Computed values

1. GaP (gallium phosphide), Cd_Ga–Cd_Ga, charge -1, spin 1/2, about C2v symmetry, nucleus: P with 3 Ga at 2.33 to 2.35 Å and 1 Cd at 2.53 Å, 3.92 Å from the atom with the most spin, mean of 2 alike: HSE06 (remark: the isotropic part lacks core polarization) isotropic ³¹P hyperfine coupling a 76.5 MHz, axial ³¹P hyperfine coupling b (A∥ = a + 2b) 48.4 MHz
2. InP (indium phosphide), H_i–B_In, charge 0, spin 1/2, about C3v symmetry, nucleus: P with 1 H at 1.94 Å and 3 In at 2.54 Å, with the most spin: DD-PBE0 on HSE06 geometries (remark: this charge is never the stable one; the isotropic part lacks core polarization) isotropic ³¹P hyperfine coupling a 394 MHz, axial ³¹P hyperfine coupling b (A∥ = a + 2b) 187 MHz